Calculated properties

compound  case  method  remark  result
Si-O cleavage by aqueous HF₂⁻ etchant in a SiF₃-OB(OH)₂ cluster model of BSG (borosilicate glass)  associative pathway, 3 additional explicit waters, etchant concentration 1 mol/L  r2SCAN-D4/SMD//B3LYP-D4  this method missed its lab check; no saddle was found, so a constrained structure stands in for it  Gibbs free energy change at 25 °C from the separated reactants to transition state 1 (Si-F bond-forming step) 10.9 kJ/mol
gas-phase dissociation MoCl3(OMe)⁻ → MoCl2(OMe) + Cl⁻  -  ωB97M-V//ωB97X-D3(BJ)  not checked against measurements  D(0 K) 2.22 eV
hydroxylated α-Al₂O₃(0001) surface with 15.3 bridging OH groups per nm²  Cl atom (in Cl3HMoO; bonded to Mo; one of 3 alike) of the adsorbed product of the step O-MoCl4* + H2O → O-MoCl3(OH)* + HCl (earlier: MoCl5 binds at O-H and loses Cl as HCl), surface coverage 0.73 nm⁻²  r2SCAN on r2SCAN+rVV10 geometries  the product may have lower forms  ground-state q_Bader(Cl) -0.50 e; final-state partial charge on Cl from Bader analysis, including the charge of the core hole 0.10 e; core-hole-induced increase in the adsorbate's Bader electron count (overestimates CT) 0.19; range of initial-state Cl 2p3/2 core-level shifts among like atoms (max − min) 0.31 eV
Cr-doped zinc-blende AlN (41.7% of cations replaced)  cell and ions relaxed to zero stress, single Al₂₈Cr₂₀N₄₈ SQS cell  LDA  not checked against measurements; an electronic state is unsure; a structure has almost no gap, so the k-mesh may be too coarse  relative energy (wurtzite phase = 0) -28.8 meV per formula unit